formula & system & theory & shortest distance from the molecule's C to the surface's Cu [Å] & net Bader charge of the adsorbed molecule [e] \\
\hline
bare Cu(111) & (benzene)(1,3-cyclohexadiene)ruthenium adsorbed, 0.88 nm² cell & r2SCAN+rVV10 & 2.81 & 0.05 \\